DFT results

Fm-3m Al(100) on Fd-3m Ge(100); r2SCAN+rVV10; shortest interatomic distance across the interface: 2.62 angstrom; interface dipole potential: -0.229 eV
F-43m TmNiSb(110) on F-43m ZnSe(110); r2SCAN+rVV10; work of separation: 1.04 J/m2; shortest interatomic distance across the interface: 2.30 angstrom; interface dipole potential: -1.05 eV
Ta(100) with a MoP(101̄0) overlayer, lattice match 3; r2SCAN+rVV10; work of separation: 4.81 J/m2; shortest interatomic distance across the interface: 2.49 angstrom; ΔΦ (MoP relative to Ta): 1.46 eV
W₀.₅Mo₀.₅S₂/PtS₂ bilayer; HSE06 with r2SCAN's spin-orbit shift; computed bandgap of PtS₂: 2.62 eV; computed bandgap of W0.5Mo0.5S2: 2.05 eV
Fm-3m PbSe(100) on P4/nmm CaHI(001); r2SCAN+rVV10 with HSE06 band edges; valence-band offset (PbSe minus CaHI): 2.02 eV; conduction-band offset (PbSe minus CaHI): -1.58 eV
RuSb₂(010)/BaO(100); r2SCAN+rVV10 with HSE06 band edges; valence-band offset (RuSb₂ minus BaO): 0.198 eV; conduction-band offset (RuSb₂ minus BaO): -2.51 eV
InAs(110) with an InNbO₄(110) overlayer; r2SCAN+rVV10; work of separation: 0.621 J/m2; shortest interatomic distance across the interface: 2.06 angstrom; interface dipole potential: 0.163 eV
YF₃ (yttrium fluoride) (#165); r2SCAN; formation energy per atom: -4.46 eV atom⁻¹; vs experiment: YF3 (Pnma): formation enthalpy -1718.8 kJ/mol (298 K)
Cu₂O(110) with a SrN₆(011) overlayer; r2SCAN+rVV10; work of separation: 0.669 J/m2; shortest interatomic distance across the interface: 1.83 angstrom; interface dipole potential: -0.115 eV
Im-3m Na(110) on Pm-3n Nb3Pt(110); r2SCAN+rVV10; work of separation: 1.76 J/m2; shortest interatomic distance across the interface: 2.93 angstrom; ΔΦ (Na relative to Nb₃Pt): -1.95 eV
SrO(100) with a hexagonal BN(0001) overlayer; r2SCAN+rVV10; work of separation: 0.370 J/m2; shortest interatomic distance across the interface: 3.23 angstrom; interface dipole potential: -0.244 eV
TiN(001)/Ti-terminated Ti₂AlC(0001); r2SCAN+rVV10; work of separation: 2.94 J/m2; work of adhesion (limited to the metal's work of cohesion): 2.94 J/m2; contact angle: 49.7 °; interlayer distance at the interface: 2.11 angstrom
SnWO₄(010) with a Ti₃Al(0001) overlayer; r2SCAN+rVV10 (remark: this method failed a lab check: work of separation); work of separation: 1.74 J/m2
GaP(110)/PdS(110); r2SCAN+rVV10 with HSE06 band edges; valence-band offset (GaP minus PdS): 0.460 eV; conduction-band offset (GaP minus PdS): 1.79 eV
CoSi₂(110) on an AgGaSe₂(101) substrate; r2SCAN+rVV10 with HSE06 band edges (remark: this method failed a lab check: a barrier's change between two metals on one substrate); Schottky barrier height for electrons: 0.381 eV; Schottky barrier height for holes: 1.01 eV
MoS₂/W₀.₇₅Mo₀.₂₅Se₂ bilayer; HSE06 with r2SCAN's spin-orbit shift; computed bandgap of W0.75Mo0.25Se2: 1.74 eV; computed bandgap of MoS₂: 2.07 eV
MoSi₂/Si(110) interface; r2SCAN with HSE06 band edges; Schottky barrier height for electrons: 0.549 eV; Schottky barrier height for holes: 0.570 eV; vs experiment: MoSi2 on Si: Schottky barrier for electrons 0.55 eV (n-type Si, tetragonal MoSi2 film), Schottky barrier for holes 0.55 eV (p-type Si)
Ti₆InSb (titanium indium antimonide) (#200); r2SCAN; largest atomic magnetic moment: 0.82 μB; magnetization: 0.56 T; absolute spin polarisation at the Fermi level: 4 %; ferromagnetic stabilization energy relative to the lowest competing magnetic order: 10 meV per magnetic atom
Ni(001)/brookite-type TiO₂(110); r2SCAN+rVV10; interlayer distance at the interface: 1.49 angstrom
Fddd TiSi2(111) on Fm-3m MgO(100); r2SCAN+rVV10 (remark: this method failed a lab check: work of separation); work of separation: 0.556 J/m2
F-43m ZnS(110) on Ia-3 Y2O3(110); r2SCAN+rVV10; work of separation: 1.45 J/m2; shortest interatomic distance across the interface: 1.94 angstrom; interface dipole potential: 2.52 eV
C2/c Ta6S(001) on Pnma NiGe(001); r2SCAN+rVV10; work of separation: 4.64 J/m2; shortest interatomic distance across the interface: 2.50 angstrom; ΔΦ (Ta₆S relative to NiGe): -0.842 eV
CaF₂(111) with an AuSn(0001) overlayer; r2SCAN+rVV10; shortest interatomic distance across the interface: 2.41 angstrom; interface dipole potential: 0.638 eV
AuSn(0001) with a Cu₃Al(100) overlayer; r2SCAN+rVV10; shortest interatomic distance across the interface: 2.53 angstrom